Computed values

* Li<sub>2</sub>PdGe (space group F-43m): r2SCAN+rVV10 density 5.93 g/cm³, energy above competing phases -14 meV/atom, cohesive energy 3.47 eV/atom, states at Fermi level 0.33 per eV per atom
* Ba<sub>2</sub>CrNbO<sub>6</sub> (space group P6<sub>3</sub>/mmc): r2SCAN+U bulk modulus 149 GPa
* GaSnO2 (space group R-3m): r²SCAN formation energy -1.52 eV per atom
* CaNi<sub>7</sub>O<sub>12</sub> (space group Im-3): r²SCAN largest atomic moment 0.86 μB, magnetisation 0.39 T, size of the spin polarisation at Fermi level 100 %, lead of parallel spins over the best other order 7 meV per magnetic atom
* Au<sub>2</sub>InTe<sub>3</sub> (space group Cc), (110) surface: r2SCAN+rVV10 surface energy 0.37 J/m²
* Cd<sub>3</sub>NpO<sub>6</sub> (space group R-3): r²SCAN density 7.75 g/cm³, energy above competing phases 0 meV/atom, cohesive energy 4.45 eV/atom
* In<sub>4</sub>SnS<sub>8</sub> (space group R3m): AMSET without the carriers' screening of phonons (r2SCAN's bands fitted to HSE06's, with spin-orbit coupling) share of polar phonons in the pure crystal's scattering of holes at 600 K 84 %, ratio of the best axis's peak power factor with holes at 600 K by AMSET to the worst axis's at that doping 1.4, peak power factor with holes at 600 K by AMSET along the best axis 8.4 μW/(cm K²), conductivity with 10¹⁹ holes per cm³ at 600 K by AMSET 2 S/cm, mobility with 10¹⁹ holes per cm³ at 600 K by AMSET 1 cm²/(V s)
* monoclinic LaNiTeO6 (space group C2, #5): r²SCAN (remark: the magnetic order is undecided) largest atomic moment 0.85 μB, magnetisation 0.10 T, lead of parallel spins over the best other order 0.0 meV per magnetic atom
* Mn6AlSi (space group P4/mmm): r²SCAN volume 12.7 Å³ per atom
* Al<sub>2</sub>SiTe (space group I-42d): strained cells' levels (r2SCAN, without spin-orbit coupling) electrons' deformation potential 2.4 eV
* CaLu<sub>2</sub>Te<sub>4</sub> (space group P2/m): r2SCAN+rVV10 bulk modulus 38 GPa
* Sc<sub>4</sub>CoNi<sub>2</sub> (space group I4/mmm), spin polarization neglected: r²SCAN theoretical band gap 0.00 eV
* α-Ga<sub>4</sub>GeO<sub>8</sub>: r²SCAN formation energy -2.00 eV per atom
* Cu<sub>2</sub>CdO<sub>4</sub> (space group I4<sub>1</sub>/a): HSE06 theoretical least direct gap 1.75 eV, theoretical band gap with spin-orbit coupling 1.75 eV
* chalcopyrite MgSnP<sub>2</sub>: AMSET without the carriers' screening of phonons (r2SCAN's bands fitted to HSE06's, with spin-orbit coupling) mobility of electrons at 900 K by AMSET 57 cm²/(V s), peak power factor with electrons at 900 K by AMSET 40.4 μW/(cm K²), Seebeck coefficient with 10¹⁹ electrons per cm³ at 900 K by AMSET -385 μV/K, peak figure of merit with electrons at 900 K for an assumed lattice 1.15, mobility of electrons at 900 K by AMSET along the second-best axis 57 cm²/(V s), rate at which polar phonons scatter electrons in the pure crystal at 900 K 78.9 per ps
* Cs3Hg6Tl (space group R-3m): r²SCAN net magnetic moment 0.00 μB per atom